DFT results

PBE run on dimagnesium silicide [#225] finished: lattice constant a = 6.368 Å; vs lab value: a = 6.338 Å (300 K)